Calculated properties

## CoAgCu$_3$(010) surface (Imm2, orthorhombic), 5.5 Å thick film
GGA-PBE results
surface energy per unit area: 1.43 J/m^2

## ordered Hf$_{0.5}$Zr$_{0.5}$C(010) surface (Pmmn, orthorhombic), 7.0 Å thick film
GGA-PBEsol results
surface energy per unit area: 1.93 J/m^2

## SnSi$_2$CGe$_2$(100) surface (Imm2, orthorhombic), 7.7 Å thick film
rev-vdW-DF2 results
remark: doubtful: it includes the strain energy of another functional's geometry
surface energy per unit area: 1.24 J/m^2

## TiMoCS(11$\bar{2}$0) surface (P$\bar{6}$m2, hexagonal), 6.4 Å thick film
PET-OMat-S (machine-learned potential) results
surface energy per unit area: 1.63 J/m^2

## K$_4$OI$_2$(100) surface (I4/mmm, tetragonal), 13.4 Å thick film
MACE-MPA-0 (machine-learned potential) results
surface energy per unit area: 0.18 J/m^2

## B2 NiAl (Pm-3m), (110) surface, 6.1 Å film
GGA-PBE results
surface energy per unit area: 1.58 J/m^2

## In$_2$GaN$_3$(11$\bar{2}$0) surface (P3m1, trigonal), 3.4 Å thick film
PET-OMat-S (machine-learned potential) results
surface energy per unit area: 1.01 J/m^2

## L10 MnGa(110) surface (P4/mmm, tetragonal), 7.6 Å thick film
LDA results
remark: doubtful: it includes the strain energy of another functional's geometry
surface energy per unit area: 1.84 J/m^2